Simulation summary

Formula, System, Functional, Remark, Mean static electronic polarizability [Å³]
gaseous ZnH(hmds), name: (bis(trimethylsilyl)amido)hydridozinc, ωB97M-V without VV10//ωB97X-D3(BJ), not checked against measurements, 22.9
gaseous Hf(CH2tBu)Cl3, name: trichloro(neopentyl)hafnium, ωB97M-V without VV10//ωB97X-D3(BJ), not checked against measurements, 21.2
gaseous SbHMe, name: hydrido(methyl)antimony, ωB97M-V without VV10//ωB97X-D3(BJ), not checked against measurements, 8.83
gaseous IrH(PF3)3, name: hydridotris(trifluorophosphine)iridium, ωB97M-V without VV10//ωB97X-D3(BJ), not checked against measurements, 16.4
gaseous Si(NMe2)3(OEt), name: tris(dimethylamino)(ethoxy)silane, ωB97M-V without VV10//ωB97X-D3(BJ), not checked against measurements, 22.7
gaseous GeCl3Br, name: bromotrichlorogermane, ωB97M-V without VV10//ωB97X-D3(BJ), not checked against measurements, 13.7
gaseous CoCp(CO)(N2), name: carbonyl(cyclopentadienyl)(dinitrogen)cobalt, ωB97M-V without VV10//ωB97X-D3(BJ), not checked against measurements; a ground state's spin is unsure, 16.4
gaseous Si(CF3)4, name: tetrakis(trifluoromethyl)silane, ωB97M-V without VV10//ωB97X-D3(BJ), not checked against measurements, 12.7